Relaxed structures from a DFT study of these cases:
- a Si vacancy with added 4 H near the interface of amorphous SiO2 on amorphous InGaZnO4
- a Si vacancy near the interface of amorphous SiO2 on amorphous InGaZnO4

They can include metastable forms and reference structures, such as a clean host or a free molecule. Learned potentials proposed many of the starting structures, and made any amorphous part.

A periodic cell (Ga20H4In20O150Si34Zn20), relaxed in r2SCAN:
248
Lattice="11 0 0 0 11 0 0 0 26.3236" pbc="T T T"
O 4.77 10.302 0.049
Si 9.324 10.087 0.097
O 7.632 9.973 0.177
O 9.77 0.559 0.432
O 6.735 1.897 0.428
O 1.562 7.483 0.522
Zn 8.852 2.156 0.635
O 4.649 3.751 0.58
Zn 0.458 5.792 0.596
Ga 6.292 0.159 0.741
O 2.172 2.515 0.739
O 2.121 10.44 0.82
In 5.415 5.803 0.931
O 9.553 6.035 1
O 6.657 7.473 1.152
O 10.015 9.043 1.161
In 8.646 7.585 1.911
Ga 0.936 8.733 1.908
Zn 3.01 3.892 1.99
In 1.911 1.015 2.21
O 9.054 3.25 2.203
O 1.075 4.747 2.203
O 6.068 10.787 2.502
O 4.322 5.416 2.684
Zn 4.635 9.387 2.726
O 2.726 8.469 2.841
Ga 10.701 3.63 2.88
O 10.968 7.493 3.088
O 0.749 10.26 3.144
O 6.015 2.856 3.175
O 0.457 2.027 3.329
O 3.525 10.944 3.34
Zn 7.874 2.506 3.502
O 3.154 2.552 3.455
O 8.176 8.564 3.682
Ga 5.577 4.527 3.796
Zn 3.682 7.003 3.753
O 7.038 5.646 3.92
Zn 0.815 5.928 3.914
Zn 7.42 10.304 3.884
In 5.051 1.22 4.023
O 8.569 0.841 4.249
Ga 2.258 9.855 4.164
O 5.151 8.227 4.27
O 10.38 4.55 4.514
In 10.657 0.629 4.673
In 9.974 8.197 4.798
O 2.435 6.15 4.938
Zn 6.848 7.42 4.889
Ga 2.583 2.229 5.188
O 6.172 10.899 5.292
O 1.771 0.582 5.408
In 8.417 4.96 5.396
O 4.79 4.602 5.458
O 7.308 3.169 5.582
O 2.678 9.025 5.717
O 10.599 9.855 5.771
O 4.282 1.907 5.936
O 8.61 6.98 5.867
Zn 5.042 9.327 5.984
O 0.209 7.017 6.108
O 10.122 1.896 6.308
O 1.895 3.579 6.291
Zn 10.896 3.686 6.347
Ga 3.182 5.007 6.29
In 7.94 1.262 6.377
Ga 1.906 7.549 6.527
Ga 5.66 3.532 6.753
O 6.234 7.96 6.944
O 9.468 4.792 7.298
In 2.042 10.513 7.265
O 3.026 6.407 7.452
Ga 10.021 6.644 7.519
O 8.201 10.519 7.466
O 6.173 1.859 7.639
O 4.267 10.172 7.586
Ga 4.551 0.989 7.688
O 6.626 4.938 7.658
Zn 10.069 9.846 7.653
O 4.036 3.936 7.908
Ga 7.536 8.854 7.884
O 2.789 1.294 8.249
O 1.585 8.639 8.181
Zn 10.392 1.687 8.327
O 9.232 8.143 8.299
O 0.356 0.032 8.442
Ga 2.418 3.076 8.444
Zn 5.684 6.63 8.372
O 8.523 2.236 8.479
Ga 7.99 4.051 8.608
O 0.576 3.28 8.732
O 0.374 6.176 8.787
In 2.297 6.973 9.411
Ga 6.877 1.481 9.464
O 4.36 7.654 9.475
O 6.857 9.114 9.593
O 5.087 0.725 9.706
Ga 10.791 4.688 9.677
In 4.778 9.627 9.768
O 6.659 3.331 9.928
Zn 4.869 4.133 9.856
O 8.954 4.954 9.931
Zn 0.948 9.662 9.959
O 3.139 3.09 10.245
O 6.282 6.142 10.422
O 3.514 5.595 10.596
O 2.837 10.144 10.72
O 10.296 10.322 10.76
O 7.744 0.733 10.933
In 3.132 1.158 10.894
In 8.393 9.538 10.911
O 1.396 8.03 11.098
Ga 7.929 5.897 11.214
O 0.593 5.009 11.305
Ga 4.785 6.786 11.32
O 9.795 2.615 11.386
Zn 2.439 4.301 11.581
Ga 10.496 0.924 11.671
O 8.952 7.344 11.686
In 7.764 2.775 11.825
O 1.229 1.539 11.876
O 4.745 8.57 11.999
O 5.706 2.595 12.309
In 0.13 6.927 12.335
Zn 10.79 3.798 12.624
O 7.574 4.742 12.604
In 2.672 8.979 12.715
O 7.574 9.475 12.808
O 3.603 1.155 12.974
O 4.551 5.818 13.122
O 9.905 0.108 13.299
Zn 7.883 0.28 13.491
Si 5.092 1.616 13.484
O 2.411 4.263 13.476
O 2.17 6.964 13.453
Ga 5.726 9.29 13.487
O 5.914 0.204 13.586
O 10.297 5.475 13.606
O 10.404 8.454 13.617
Zn 8.433 7.877 13.67
O 1.336 10.296 13.78
In 5.906 4.33 13.867
Si 3.076 5.686 13.93
In 1.773 1.6 13.954
O 8.222 2.139 13.963
O 10.89 2.627 14.149
Si 10.771 9.947 14.077
O 6.529 7.842 14.344
O 4.013 9.315 14.466
O 5.099 2.591 14.742
Si 9.469 2.546 14.938
Si 9.853 5.431 15.15
O 8.877 6.738 15.347
H 6.373 7.634 15.284
O 9.13 4.034 15.503
O 3.428 5.663 15.525
O 10.286 10.069 15.631
O 6.523 4.972 15.707
O 2.156 1.861 15.895
O 0.135 5.573 16.107
H 8.244 6.839 16.087
Si 4.048 9.673 16.063
O 9.658 1.564 16.207
H 6.692 4.185 16.234
O 5.32 10.655 16.247
H 6.551 6.063 16.43
O 7.843 10.762 16.48
Si 9.441 0.019 16.624
O 2.715 10.391 16.62
O 6.642 7.025 16.933
Si 3.56 5.099 17.043
O 4.363 8.394 16.976
Si 2.45 0.924 17.142
O 4.368 3.72 17.09
Si 6.463 0.21 17.222
O 6.276 1.815 17.379
Si 0.569 5.431 17.64
O 2.084 4.883 17.689
Si 5.331 7.398 17.806
O 3.75 1.375 18.023
Si 4.907 2.495 17.962
O 4.399 6.093 18.016
O 9.904 10.738 18.139
O 1.22 0.952 18.191
O 0.497 6.926 18.271
O 10.561 4.475 18.48
O 6.412 10.572 18.71
Si 10.886 0.678 19.026
O 5.836 8.061 19.212
O 10.027 2.021 19.314
O 5.317 3.034 19.44
O 2.548 8.036 19.555
Si 1.096 7.329 19.702
Si 10.322 3.53 19.773
Si 5.855 9.57 19.84
O 4.309 9.876 20.233
O 0.268 10.984 20.424
O 3.115 4.018 20.463
O 0.12 8.36 20.474
O 1.278 5.99 20.579
O 0.65 3.468 20.685
Si 4.692 3.816 20.689
O 9.108 4.091 20.712
Si 3.303 8.756 20.8
O 5.306 5.308 20.868
Si 1.748 4.548 21.108
O 6.675 9.744 21.218
Si 0.592 9.68 21.302
O 4.05 7.603 21.676
O 2.167 9.517 21.664
O 4.939 2.977 22.048
Si 5.021 6.369 22.055
Si 8.812 3.941 22.297
O 6.474 6.941 22.427
O 7.526 3.007 22.546
O 1.893 4.697 22.705
O 10.826 9.789 22.7
Si 6.737 10.33 22.747
O 8.901 8.01 22.849
O 6.062 0.799 22.862
Si 6.096 2.396 23.009
O 10.149 3.401 23.024
O 8.526 5.385 23.041
O 8.323 10.574 23.039
Si 7.846 6.863 23.234
O 4.361 5.543 23.312
Si 9.428 9.459 23.393
O 6.094 9.332 23.822
Si 2.912 5.053 23.895
O 5.769 2.845 24.535
Si 10.572 3.428 24.595
O 2.367 6.35 24.718
O 0.746 2.345 24.835
O 2.974 3.698 24.798
O 7.575 6.916 24.842
O 9.688 9.439 24.979
O 3.001 0.925 25.134
O 2.842 9.086 25.082
O 10.91 4.923 25.181
Si 2.255 2.37 25.444
O 9.142 3.162 25.353
In 8.71 5.262 25.645
In 6.19 8.457 25.643
Si 2.76 7.573 25.71
Si 3.166 10.476 25.902
Si 5.95 3.203 26.103
O 4.314 7.275 26.185
O 6.877 4.547 26.307

A periodic cell (Ga20H4In20O150Si34Zn20, charge +1, net moment 1 μB), relaxed in r2SCAN:
248
Lattice="11 0 0 0 11 0 0 0 26.3236" pbc="T T T"
O 6.869 4.551 0.008
O 7.633 9.98 0.147
Si 9.33 10.104 0.08
O 4.719 10.291 0.141
O 6.714 1.9 0.413
O 9.762 0.566 0.479
O 1.558 7.469 0.534
Zn 8.835 2.163 0.615
O 4.633 3.76 0.591
Zn 0.452 5.789 0.59
Ga 6.288 0.158 0.73
O 2.132 2.504 0.745
O 2.052 10.41 0.824
In 5.417 5.813 0.942
O 9.551 6.027 1.024
O 10.016 9.04 1.132
O 6.663 7.485 1.165
In 8.66 7.598 1.918
Ga 0.93 8.762 1.881
Zn 3.017 3.889 1.964
In 1.875 1.01 2.207
O 9.084 3.236 2.2
O 1.081 4.75 2.211
O 6.08 10.813 2.503
O 4.327 5.431 2.695
Zn 4.616 9.412 2.666
O 2.705 8.482 2.837
Ga 10.715 3.632 2.896
O 10.954 7.518 3.09
O 6.044 2.88 3.19
O 0.729 10.28 3.157
O 3.506 10.954 3.319
O 0.503 2.06 3.415
O 3.187 2.565 3.436
Zn 7.889 2.482 3.469
Zn 3.68 7.024 3.734
O 8.183 8.574 3.704
Ga 5.584 4.547 3.799
O 7.048 5.668 3.933
Zn 0.816 5.949 3.88
Zn 7.402 10.31 3.897
In 5.037 1.238 3.983
O 5.149 8.259 4.23
Ga 2.25 9.857 4.159
O 8.57 0.842 4.259
O 10.379 4.564 4.528
In 10.653 0.625 4.704
In 9.98 8.21 4.814
O 2.424 6.18 4.933
Zn 6.838 7.44 4.871
Ga 2.564 2.243 5.144
O 6.141 10.935 5.292
O 1.786 0.591 5.417
In 8.427 4.976 5.384
O 4.796 4.642 5.461
O 7.291 3.197 5.635
O 2.701 9.029 5.714
O 10.706 9.834 5.794
O 4.279 1.941 5.918
O 8.614 7 5.917
Zn 5.006 9.337 5.944
O 0.197 7.018 6.133
O 10.086 1.899 6.332
O 1.887 3.582 6.27
Ga 3.169 5.015 6.263
In 7.899 1.271 6.373
Zn 10.881 3.683 6.356
Ga 1.905 7.549 6.506
Ga 5.641 3.53 6.735
O 6.209 7.96 6.905
O 9.421 4.788 7.32
In 2.029 10.507 7.252
O 8.257 10.456 7.279
O 3.017 6.403 7.447
Ga 9.993 6.654 7.53
Ga 4.54 0.996 7.617
O 4.28 10.18 7.586
O 6.146 1.866 7.69
O 6.565 4.914 7.737
Zn 10.089 9.832 7.654
Ga 7.523 8.87 7.808
O 4.005 3.926 7.878
O 1.587 8.634 8.18
O 2.8 1.275 8.262
Zn 10.355 1.669 8.332
Zn 5.678 6.644 8.333
Ga 2.393 3.061 8.393
O 9.194 8.147 8.379
O 0.361 0.038 8.452
O 8.475 2.198 8.537
Ga 7.98 4.028 8.596
O 0.556 3.269 8.668
O 0.341 6.178 8.801
In 2.301 6.954 9.394
O 4.373 7.669 9.457
O 6.878 9.26 9.508
Ga 6.826 1.496 9.552
Zn 4.839 4.128 9.749
Ga 10.809 4.655 9.664
In 4.789 9.644 9.743
O 5.075 0.732 9.79
Zn 0.957 9.62 9.938
O 6.611 3.347 10.019
O 8.964 4.837 9.97
O 3.112 3.078 10.21
O 6.39 6.3 10.405
O 3.608 5.584 10.556
O 2.834 10.105 10.707
O 10.254 10.243 10.683
In 3.086 1.13 10.804
In 8.493 9.183 10.793
O 7.723 0.859 11.073
O 1.416 7.989 11.09
O 0.687 4.96 11.249
Ga 7.984 5.89 11.176
O 9.918 2.573 11.331
Ga 4.837 6.825 11.26
Ga 10.483 0.831 11.609
Zn 2.54 4.311 11.563
O 9.092 7.264 11.616
In 7.911 2.878 11.811
O 1.236 1.39 11.861
O 4.746 8.564 12.012
In 0.196 6.844 12.331
O 5.751 2.693 12.492
Zn 0.013 3.661 12.583
O 7.624 4.799 12.613
O 7.532 9.333 12.644
In 2.685 8.958 12.689
O 3.63 1.128 12.921
Zn 7.885 0.241 13.071
O 4.6 5.882 13.113
O 9.898 0.001 13.232
O 2.491 4.289 13.444
Si 5.095 1.52 13.457
O 2.197 6.976 13.456
Ga 5.73 9.256 13.499
O 5.955 0.167 13.58
O 10.482 5.314 13.557
O 10.398 8.351 13.623
Zn 8.442 7.9 13.735
O 8.26 2.074 13.842
O 1.305 10.203 13.817
In 1.754 1.38 13.938
In 5.966 4.481 13.856
Si 3.117 5.711 13.916
O 10.942 2.479 14.12
Si 10.723 9.859 14.072
O 6.584 7.975 14.515
O 3.997 9.343 14.467
O 5.167 2.625 14.664
Si 9.488 2.423 14.854
Si 9.916 5.321 15.057
O 8.749 6.473 15.136
O 9.196 3.921 15.424
H 7.879 6.002 15.364
O 3.496 5.676 15.502
H 6.466 7.856 15.483
O 10.179 9.967 15.6
O 6.682 5.075 15.672
O 2.4 1.905 15.761
O 9.599 1.459 16.136
H 7.066 4.306 16.113
O 0.086 5.618 16.104
Si 3.99 9.692 16.072
O 5.286 10.642 16.28
O 2.672 10.461 16.601
O 7.802 10.673 16.637
Si 9.395 10.937 16.631
H 6.555 6.304 16.673
O 4.446 3.744 17.013
Si 3.549 5.082 17.017
O 4.188 8.416 17.02
Si 2.484 1.017 17.087
O 6.519 7.202 17.086
Si 6.415 0.184 17.292
O 6.265 1.804 17.375
O 2.059 4.794 17.584
Si 0.566 5.422 17.621
Si 5.143 7.46 17.906
O 1.173 1.149 18.015
O 3.74 1.451 18.034
Si 4.931 2.54 17.966
O 4.298 6.09 18.046
O 9.983 10.718 18.11
O 0.59 6.911 18.259
O 10.558 4.478 18.473
O 6.258 10.61 18.795
Si 10.939 0.723 18.949
O 10.027 2.015 19.306
O 5.609 8.119 19.319
O 5.322 3.128 19.421
O 2.55 8.046 19.648
Si 1.091 7.34 19.721
Si 10.317 3.529 19.768
Si 5.721 9.625 19.948
O 0.465 0.004 20.286
O 3.098 4.076 20.43
O 0.078 8.391 20.421
O 4.203 9.954 20.42
O 1.219 6.007 20.619
O 0.645 3.472 20.681
Si 4.673 3.881 20.684
O 9.094 4.082 20.698
O 5.278 5.372 20.893
Si 3.241 8.766 20.935
Si 1.73 4.565 21.113
Si 0.546 9.717 21.249
O 6.61 9.764 21.284
O 4.005 7.621 21.8
O 2.056 9.456 21.788
O 4.913 3.021 22.028
Si 5.002 6.393 22.119
Si 8.792 3.953 22.284
O 7.497 3.028 22.541
O 6.452 6.978 22.48
O 10.654 9.958 22.547
O 1.906 4.684 22.709
Si 6.629 10.361 22.811
O 5.973 0.839 22.882
O 8.876 8.057 22.86
Si 6.057 2.436 23.005
O 10.127 3.41 23.016
O 8.522 5.41 23.008
Si 7.851 6.881 23.239
O 8.199 10.603 23.155
O 4.369 5.524 23.36
Si 9.368 9.526 23.381
Si 2.909 5.031 23.914
O 5.948 9.378 23.878
O 5.744 2.897 24.531
Si 10.548 3.427 24.586
O 2.358 6.324 24.739
O 0.714 2.335 24.834
O 2.952 3.672 24.811
O 7.597 6.927 24.854
O 9.743 9.512 24.948
O 2.83 9.069 25.098
O 2.969 0.902 25.161
O 10.891 4.918 25.184
O 9.112 3.167 25.34
Si 2.22 2.35 25.448
In 8.704 5.266 25.664
Si 2.754 7.554 25.72
In 6.185 8.444 25.65
Si 3.131 10.454 25.927
Si 5.931 3.216 26.104
O 4.31 7.268 26.198

A periodic cell (Ga20H4In20O150Si34Zn20, charge +1, net moment 1 μB), relaxed in r2SCAN:
248
Lattice="11 0 0 0 11 0 0 0 26.3236" pbc="T T T"
Si 9.335 10.1 0.084
O 4.743 10.289 0.107
O 7.64 9.977 0.163
O 6.726 1.896 0.425
O 9.774 0.562 0.472
O 1.57 7.469 0.53
Zn 8.844 2.157 0.62
O 4.645 3.752 0.591
Zn 0.46 5.788 0.589
Ga 6.292 0.154 0.736
O 2.153 2.503 0.747
O 2.081 10.413 0.827
In 5.423 5.806 0.937
O 9.558 6.024 1.019
O 10.027 9.037 1.131
O 6.669 7.476 1.157
In 8.662 7.596 1.907
Ga 0.938 8.755 1.883
Zn 3.02 3.886 1.973
In 1.884 1.009 2.21
O 9.075 3.238 2.201
O 1.081 4.745 2.208
O 6.069 10.804 2.507
O 4.325 5.426 2.689
Zn 4.618 9.405 2.69
O 2.716 8.478 2.841
Ga 10.712 3.629 2.888
O 10.964 7.512 3.087
O 6.033 2.869 3.193
O 0.736 10.274 3.155
O 3.508 10.953 3.337
O 0.49 2.051 3.395
Zn 7.881 2.484 3.47
O 3.178 2.565 3.454
Zn 3.683 7.016 3.741
O 8.181 8.571 3.688
Ga 5.575 4.538 3.799
O 7.037 5.657 3.926
Zn 0.818 5.942 3.88
Zn 7.407 10.307 3.887
In 5.036 1.233 4.005
Ga 2.249 9.853 4.162
O 8.566 0.842 4.257
O 5.149 8.252 4.252
O 10.38 4.558 4.522
In 10.649 0.629 4.697
In 9.975 8.199 4.804
O 2.423 6.173 4.935
Zn 6.843 7.434 4.869
Ga 2.566 2.24 5.166
O 6.158 10.928 5.3
O 1.771 0.594 5.428
In 8.422 4.967 5.376
O 4.787 4.629 5.463
O 7.289 3.19 5.631
O 2.689 9.032 5.721
O 10.65 9.841 5.783
O 4.274 1.929 5.94
O 8.603 6.989 5.892
Zn 5.019 9.34 5.965
O 0.193 7.015 6.127
O 10.08 1.901 6.331
O 1.881 3.58 6.294
Zn 10.874 3.685 6.35
Ga 3.167 5.016 6.273
In 7.894 1.262 6.373
Ga 1.898 7.551 6.506
Ga 5.643 3.533 6.743
O 6.215 7.972 6.929
O 9.422 4.786 7.312
In 2.036 10.513 7.262
O 3.014 6.411 7.448
O 8.232 10.497 7.388
Ga 9.993 6.646 7.527
O 4.271 10.189 7.594
Ga 4.543 1.005 7.661
O 6.154 1.875 7.691
O 6.564 4.92 7.731
Zn 10.082 9.833 7.651
Ga 7.525 8.87 7.849
O 4.005 3.936 7.892
O 1.566 8.64 8.177
O 2.793 1.288 8.289
Zn 10.356 1.675 8.326
Zn 5.654 6.649 8.334
O 9.204 8.144 8.347
O 0.357 0.041 8.445
Ga 2.386 3.079 8.408
O 8.485 2.22 8.557
Ga 7.976 4.044 8.6
O 0.549 3.271 8.715
O 0.339 6.167 8.802
In 2.273 6.971 9.393
Ga 6.846 1.502 9.549
O 4.345 7.677 9.458
O 6.861 9.208 9.556
Ga 10.785 4.664 9.691
O 5.085 0.735 9.778
Zn 4.835 4.155 9.773
In 4.774 9.646 9.755
Zn 0.933 9.649 9.944
O 6.608 3.346 10.024
O 8.939 4.905 9.954
O 3.111 3.102 10.226
O 6.312 6.235 10.398
O 3.538 5.604 10.564
O 2.819 10.126 10.707
O 10.248 10.311 10.701
In 3.06 1.148 10.795
In 8.447 9.342 10.86
O 7.733 0.846 11.084
O 1.389 8.021 11.094
Ga 7.939 5.937 11.163
O 0.622 5.008 11.296
Ga 4.785 6.823 11.264
O 9.873 2.655 11.377
Ga 10.454 0.912 11.615
Zn 2.479 4.318 11.567
O 9.002 7.339 11.643
In 7.859 2.903 11.83
O 1.208 1.458 11.852
O 4.733 8.576 11.992
In 0.158 6.9 12.341
O 5.736 2.727 12.514
O 7.601 4.844 12.608
Zn 10.924 3.772 12.657
In 2.669 8.976 12.691
O 7.534 9.421 12.731
O 3.595 1.165 12.902
O 4.536 5.858 13.103
O 9.895 0.088 13.25
Zn 7.865 0.313 13.178
Si 5.055 1.549 13.454
O 2.393 4.298 13.456
O 2.16 6.989 13.472
Ga 5.725 9.259 13.479
O 5.91 0.194 13.572
O 10.324 5.444 13.599
O 10.376 8.433 13.588
Zn 8.432 7.885 13.683
O 1.309 10.254 13.79
In 1.722 1.459 13.921
O 8.232 2.138 13.892
In 5.968 4.535 13.875
Si 3.065 5.706 13.925
Si 10.727 9.926 14.056
O 10.913 2.578 14.172
O 6.533 7.822 14.364
O 4.011 9.323 14.456
O 5.097 2.646 14.666
Si 9.457 2.507 14.906
Si 9.871 5.396 15.14
O 8.886 6.702 15.324
H 6.409 7.66 15.32
O 9.125 4.003 15.465
O 3.463 5.654 15.507
O 10.226 10.041 15.598
O 2.398 1.783 15.773
O 6.529 4.936 15.76
O 0.139 5.531 16.108
H 8.316 6.84 16.104
Si 4.044 9.647 16.065
O 9.591 1.527 16.176
H 6.848 4.134 16.188
O 5.293 10.662 16.243
H 6.608 6.098 16.531
O 7.81 10.701 16.547
Si 9.402 10.985 16.618
O 2.711 10.337 16.66
O 4.394 8.354 16.945
O 4.358 3.672 17.033
Si 3.577 5.077 17.027
O 6.686 7.033 16.983
Si 2.49 0.904 17.103
Si 6.432 0.191 17.247
O 6.255 1.805 17.359
Si 0.58 5.402 17.644
O 2.103 4.87 17.668
Si 5.338 7.383 17.829
O 1.174 1.046 18.023
O 3.743 1.362 18.048
Si 4.898 2.488 17.971
O 4.436 6.052 18
O 9.931 10.717 18.112
O 0.497 6.897 18.266
O 10.584 4.433 18.478
O 6.331 10.585 18.741
Si 10.923 0.681 18.961
O 5.807 8.063 19.23
O 10.04 1.99 19.317
O 5.304 3.068 19.425
O 2.533 7.984 19.584
Si 1.063 7.308 19.712
Si 10.338 3.499 19.781
Si 5.803 9.569 19.874
O 4.256 9.85 20.266
O 0.426 10.97 20.309
O 0.086 8.364 20.447
O 3.117 4.077 20.451
O 1.203 5.973 20.602
O 0.668 3.435 20.69
Si 4.688 3.841 20.69
O 9.116 4.065 20.704
Si 3.273 8.711 20.838
O 5.337 5.315 20.887
Si 1.737 4.546 21.118
O 6.631 9.745 21.243
Si 0.585 9.684 21.261
O 4.041 7.574 21.708
O 2.127 9.445 21.71
O 4.92 2.982 22.037
Si 5.033 6.359 22.086
Si 8.806 3.94 22.29
O 7.509 3.02 22.543
O 6.473 6.958 22.463
O 10.751 9.89 22.605
O 1.902 4.684 22.713
Si 6.685 10.341 22.771
O 6.019 0.813 22.868
O 8.903 8.036 22.852
Si 6.076 2.409 23.007
O 10.141 3.396 23.022
O 8.537 5.396 23.014
O 8.265 10.59 23.072
Si 7.866 6.871 23.235
O 4.374 5.516 23.333
Si 9.408 9.501 23.373
O 6.031 9.353 23.849
Si 2.92 5.032 23.906
O 5.756 2.862 24.534
Si 10.563 3.423 24.591
O 2.375 6.328 24.73
O 0.731 2.335 24.839
O 2.967 3.675 24.808
O 7.607 6.921 24.848
O 9.723 9.498 24.951
O 2.84 9.071 25.092
O 2.985 0.905 25.156
O 10.904 4.916 25.183
O 9.128 3.162 25.345
Si 2.239 2.353 25.45
In 6.198 8.445 25.644
In 8.713 5.261 25.659
Si 2.766 7.556 25.715
Si 3.148 10.456 25.92
Si 5.942 3.206 26.103
O 4.322 7.269 26.192
O 6.874 4.546 26.315

A periodic cell (Ga20H4In20O150Si34Zn20), relaxed in r2SCAN:
248
Lattice="11 0 0 0 11 0 0 0 26.3236" pbc="T T T"
O 4.77 10.308 0.041
Si 9.327 10.091 0.097
O 7.634 9.98 0.162
O 9.772 0.564 0.43
O 6.734 1.901 0.408
O 1.557 7.487 0.514
Zn 8.852 2.162 0.619
O 4.652 3.76 0.566
Zn 0.458 5.792 0.594
Ga 6.293 0.165 0.73
O 2.173 2.52 0.727
O 2.122 10.448 0.809
In 5.414 5.809 0.931
O 9.553 6.038 0.99
O 6.653 7.482 1.149
O 10.008 9.046 1.164
In 8.644 7.583 1.906
Ga 0.932 8.725 1.907
Zn 3.003 3.894 1.986
In 1.912 1.016 2.2
O 9.048 3.248 2.191
O 1.068 4.744 2.197
O 6.071 10.783 2.49
O 4.315 5.412 2.677
Zn 4.639 9.38 2.72
O 2.727 8.465 2.83
Ga 10.696 3.622 2.869
O 10.962 7.484 3.079
O 0.748 10.251 3.136
O 6.01 2.849 3.158
O 0.45 2.018 3.312
O 3.528 10.938 3.327
O 3.146 2.544 3.443
Zn 7.868 2.495 3.487
Zn 3.677 7 3.75
O 8.169 8.553 3.679
Ga 5.569 4.517 3.786
O 7.029 5.636 3.914
Zn 0.8 5.919 3.92
Zn 7.419 10.296 3.871
In 5.051 1.213 4.013
O 8.567 0.833 4.236
Ga 2.261 9.853 4.153
O 5.151 8.22 4.268
O 10.373 4.531 4.507
In 10.654 0.622 4.661
In 9.97 8.195 4.788
O 2.432 6.139 4.927
Zn 6.848 7.408 4.89
Ga 2.577 2.219 5.178
O 6.175 10.891 5.28
O 1.766 0.569 5.392
O 4.781 4.588 5.448
In 8.409 4.935 5.382
O 7.298 3.146 5.569
O 2.665 9.017 5.704
O 10.568 9.856 5.772
O 4.279 1.9 5.92
O 8.614 6.955 5.851
Zn 5.049 9.32 5.981
O 0.208 7.008 6.079
O 10.12 1.869 6.309
O 1.883 3.571 6.268
Zn 10.887 3.66 6.344
Ga 3.171 4.991 6.279
In 7.938 1.238 6.367
Ga 1.906 7.535 6.51
Ga 5.643 3.502 6.733
O 6.237 7.95 6.947
O 9.458 4.771 7.286
In 2.015 10.496 7.255
O 3.04 6.402 7.434
Ga 10.001 6.633 7.477
O 8.163 10.512 7.501
O 6.156 1.829 7.62
O 6.605 4.91 7.647
O 4.257 10.149 7.575
Ga 4.528 0.967 7.679
Zn 10.037 9.837 7.653
O 4.022 3.918 7.899
Ga 7.521 8.835 7.929
O 2.763 1.277 8.204
O 1.575 8.623 8.163
Zn 10.379 1.665 8.346
Zn 5.643 6.597 8.324
O 9.225 8.122 8.281
Ga 2.414 3.05 8.447
O 0.333 0.003 8.456
O 8.511 2.216 8.456
Ga 7.968 4.023 8.6
O 0.573 3.262 8.723
O 0.369 6.163 8.736
Ga 6.86 1.44 9.42
In 2.276 6.969 9.389
O 4.357 7.636 9.457
Ga 10.777 4.689 9.624
O 6.855 9.07 9.644
O 5.052 0.71 9.69
Zn 4.87 4.116 9.842
In 4.769 9.612 9.76
O 6.651 3.285 9.917
O 8.944 4.921 9.914
Zn 0.924 9.653 9.968
O 3.151 3.056 10.242
O 6.249 6.063 10.417
O 3.468 5.585 10.566
O 2.823 10.134 10.716
O 10.306 10.309 10.834
O 7.682 0.667 10.886
In 3.144 1.137 10.951
In 8.379 9.542 10.991
O 1.366 8.002 11.078
Ga 7.913 5.863 11.195
O 0.544 4.992 11.274
Ga 4.761 6.771 11.273
O 9.779 2.514 11.376
Zn 2.364 4.292 11.51
O 8.912 7.318 11.684
Ga 10.57 0.883 11.789
In 7.756 2.657 11.803
O 1.27 1.593 11.929
O 4.719 8.55 11.975
O 5.706 2.55 12.303
In 0.078 6.926 12.324
Zn 10.622 3.811 12.558
O 7.621 4.658 12.569
In 2.653 8.941 12.703
O 7.59 9.443 12.915
O 3.607 1.17 13.044
O 4.539 5.733 13.043
O 9.909 0.066 13.376
O 2.437 4.182 13.444
O 2.174 6.887 13.399
Si 5.118 1.594 13.509
Ga 5.717 9.236 13.472
O 5.918 0.179 13.623
O 10.334 5.438 13.606
Zn 7.902 0.213 13.679
O 10.347 8.388 13.666
O 1.329 10.165 13.741
In 5.926 4.308 13.771
Zn 8.388 7.765 13.764
Si 3.09 5.636 13.879
In 1.894 2.033 13.962
O 8.217 2.108 13.989
O 10.865 2.643 14.096
Si 10.788 9.874 14.107
O 6.386 7.649 14.19
O 4.025 9.296 14.471
O 5.146 2.622 14.74
Si 9.485 2.53 14.938
Si 9.807 5.457 15.14
H 6.281 7.551 15.156
O 8.648 6.551 15.321
O 9.155 4.006 15.526
O 3.481 5.63 15.457
H 7.448 5.726 15.493
O 6.612 5.106 15.619
O 10.316 10.01 15.675
O 2.139 2.13 15.945
Si 3.991 9.759 16.035
H 6.916 4.357 16.149
O 0.097 5.653 16.1
O 9.715 1.534 16.189
O 5.335 10.631 16.27
O 2.693 10.611 16.455
O 7.867 10.771 16.482
Si 9.479 10.999 16.63
O 6.486 7.671 16.847
Si 3.611 5.135 16.997
H 7.352 7.302 17.043
Si 2.441 1.089 17.107
O 4.473 3.788 17.076
O 4.095 8.525 17.072
Si 6.481 0.201 17.232
O 6.3 1.809 17.383
O 2.127 4.951 17.629
Si 0.598 5.492 17.608
Si 5.18 7.598 17.82
O 4.472 6.162 17.919
O 3.754 1.467 18.007
Si 4.955 2.54 17.955
O 1.223 1.024 18.167
O 9.921 10.76 18.159
O 0.561 6.977 18.268
O 10.613 4.525 18.473
O 6.416 10.577 18.728
Si 10.904 0.726 19.018
O 10.038 2.067 19.302
O 5.703 8.111 19.281
O 5.361 3.083 19.434
O 2.591 8.085 19.603
Si 1.138 7.369 19.71
Si 10.347 3.576 19.757
Si 5.831 9.629 19.891
O 4.304 9.97 20.329
O 0.309 0.031 20.41
O 3.125 4.022 20.424
O 0.145 8.397 20.471
O 1.315 6.021 20.574
O 0.664 3.499 20.681
Si 4.703 3.854 20.676
O 9.128 4.139 20.695
O 5.272 5.364 20.86
Si 3.313 8.815 20.865
Si 1.773 4.571 21.092
O 6.697 9.775 21.239
Si 0.594 9.725 21.301
O 4.054 7.66 21.742
O 2.155 9.557 21.712
O 4.954 3.018 22.035
Si 5.022 6.408 22.071
Si 8.827 3.969 22.279
O 6.489 6.962 22.416
O 7.539 3.033 22.516
O 1.933 4.712 22.686
O 10.797 9.846 22.678
O 8.902 8.04 22.847
Si 6.73 10.361 22.772
O 6.059 0.833 22.862
Si 6.109 2.431 22.996
O 10.159 3.421 23.009
O 8.539 5.408 23.031
O 8.309 10.602 23.09
Si 7.855 6.884 23.23
O 4.384 5.565 23.329
Si 9.425 9.486 23.401
O 6.068 9.357 23.828
Si 2.931 5.063 23.894
O 5.791 2.889 24.52
Si 10.576 3.438 24.582
O 2.369 6.355 24.713
O 0.75 2.355 24.82
O 2.981 3.703 24.788
O 7.577 6.93 24.836
O 9.711 9.444 24.981
O 3.004 0.931 25.122
O 2.842 9.091 25.075
O 10.912 4.931 25.173
O 9.143 3.167 25.334
Si 2.259 2.376 25.433
In 8.713 5.268 25.635
In 6.183 8.465 25.642
Si 2.758 7.58 25.706
Si 3.166 10.483 25.893
Si 5.957 3.217 26.096
O 4.312 7.282 26.185
O 6.887 4.557 26.318
